Computed values

Compound; Space group; Functional; Remark; Formation energy per atom [eV/atom]
Al2GaInSb4; Amm2; LDA; -; -0.2
CuGe2As3; Cc; r²SCAN; -; -0.1
Nb6Mo2WPt3; Immm; AM05; doubtful: it includes the strain energy of another functional's geometry; -0.2
Co2ZrBa; P4/mmm; MACE-MPA-0 (machine-learned potential); -; 0.2
CuYP2; I-4m2; HSE06; -; -0.9
Cd3BAsO3; P63/mmc; SOGGA; doubtful: it includes the strain energy of another functional's geometry; -1.1
luzonite-type Ga3InP4; -; r²SCAN; -; -0.5
Co5W; P-62m; SevenNet-0 (machine-learned potential); -; -0.1
YAuSTe; R-3m; LDA; -; -1.1
ZnTi3C; Pm-3m; SG4; -; -0.5
InRb2CsCl4; P2/m; r²SCAN+rVV10; -; -1.9
La2Fe2MnRhSi4; C222; r²SCAN; doubtful: the cell isn't fully relaxed; -0.6
W2NaCs3O8; P-3m1; WC; doubtful: it includes the strain energy of another functional's geometry; -2.2
W2V3; R-3m; RPA@r²SCAN; -; 0.0
Zr4S5Se3; Pm; vdW-DF-C09; doubtful: it includes the strain energy of another functional's geometry; -1.7
Na4OCl2; I4/mmm; GGA-PBEsol; -; -1.6
KMgCuS2; P2/c; GGA-PBEsol; -; -1.0
GaAl3As2Sb2; P3m1; LDA; -; -0.2
Zn3Hg3S2Te4; P3m1; r²SCAN; -; -0.4
Co2Al3; P-3m1; GGA-PBEsol; -; -0.5
Zr2HfBC; C2/c; PET-OMAD-S (machine-learned potential); -; -0.6
CdAu2SiSe2Te2; C2; GGA-PBEsol; -; -0.1
Ga2Pt3Ba; P6/mmm; PET-OMat-S (machine-learned potential); -; -0.8
InCuTi4C2; P-6m2; r²SCAN; -; -0.6